Simulation summary

## Ga2AlBP4 [P3m1], +1.5% biaxial strain in the (10-10) plane
r2SCAN meta-GGA results
calculated band gap Eg: 0.87 eV

## Fe2Al3 [P-3m1]
DFT (PBEsol) results
remark: not the ground state
calculated band gap Eg: 0.00 eV

## Cs4Mg2Cd2As3P [Fmm2]
HSE06 hybrid DFT results
calculated band gap Eg: 1.29 eV

## Nb [Fddd]
HSE06 hybrid DFT results
calculated band gap Eg: 0.00 eV
experiment: Nb (Im-3m): band gap 0 eV (a metal, no gap)

## Fr2K6Te3Se [Fmm2]
DD-RSH-CAM results
calculated band gap Eg: 3.44 eV

## NaAlAsH [P63mc]
HSE06 hybrid DFT results
calculated band gap Eg: 2.77 eV

## Pb6HgS6Se [R3m]
DFT-LDA results
calculated band gap Eg: 0.58 eV

## Al4P2AsSb [I-4]
evGW0@r2SCAN results
calculated band gap Eg: 2.04 eV

## Nb2RuNiSn2 [I-42d]
HSE06 hybrid DFT results
calculated band gap Eg: 0.58 eV

## CaTlN [P4/nmm]
r2SCAN meta-GGA results
calculated band gap Eg: 0.00 eV

## ZrNiCuSi2 [I-4m2], -2.4% uniaxial strain along [100]
DFT-LDA results
calculated band gap Eg: 0.00 eV

## geikielite (MgTiO3) [R-3]
HLE17 results
calculated band gap Eg: 3.61 eV
experiment: band gap 3.7 eV (geikielite)